First-principles data

When calcite-type ScBO3(10-14) is calculated with DFT-r2SCAN, the ionization energy is 7.1 eV.